Calculated properties

According to MACE-MPA-0 (machine-learned potential), Mo$_5$W (space group P4/mmm, No. 123) (-1.6% uniaxial strain along [001]) has an atomic volume of 15.6 Å^3/atom.

According to PBE+U, GaVO$_4$ (gallium vanadate) (space group P3$_1$21, No. 152) has a magnetic moment per atom of 0.00 μ_B/atom.